{"compound": "AuSn", "system": "(10-10) thin film, thickness ≈ 12 Å", "method": "DFT (PBE)", "density of states N(E) averaged over approximately E_F ± 0.2 eV [states/eV per atom]": 0.524}
{"compound": "AgAl", "space_group": "P-6m2", "system": "(11-20) surface, 8.8 Å thin film", "method": "DFT (PBEsol)", "density of states N(E) averaged over approximately E_F ± 0.2 eV [states/eV per atom]": 0.418}
{"compound": "NiSi", "system": "(001) thin film, thickness ~8 Å, Ti replacing the outermost Ni atoms", "method": "DFT (PBEsol)", "density of states N(E) averaged over approximately E_F ± 0.2 eV [states/eV per atom]": 0.777}
{"compound": "LiYAlSi2", "space_group": "Imm2", "system": "(100) surface, 4.0 Å thin film", "method": "DFT (PBE)", "density of states N(E) averaged over approximately E_F ± 0.2 eV [states/eV per atom]": 0.557}
{"compound": "Li2IrGa", "space_group": "F-43m", "system": "(110) surface, 4.2 Å thin film", "method": "DFT (r2SCAN)", "density of states N(E) averaged over approximately E_F ± 0.2 eV [states/eV per atom]": 0.378}
{"compound": "TaW", "system": "(100) film, about 10 Å thick, with Nb for the outermost Ta", "method": "DFT (LDA)", "density of states N(E) averaged over approximately E_F ± 0.2 eV [states/eV per atom]": 1.293}
{"compound": "CoPtAgAl", "space_group": "F-43m", "system": "(110) surface, 4.3 Å thin film", "method": "DFT (PBEsol)", "remark": "doubtful", "density of states N(E) averaged over approximately E_F ± 0.2 eV [states/eV per atom]": 1.315, "maximum atom-resolved spin moment [μ_B]": 1.419}
{"compound": "Ti3Nb", "space_group": "I4/mmm", "system": "(100) surface, 7.8 Å thin film", "method": "DFT (PBEsol)", "density of states N(E) averaged over approximately E_F ± 0.2 eV [states/eV per atom]": 1.861}